CaRu2Ga3 (Cmcm)
functional: DFT (r2SCAN)
mean Bader effective charge QB of Ca: 1.41 e
mean Bader effective charge QB of Ru: -0.81 e
mean Bader effective charge QB of Ga: 0.07 e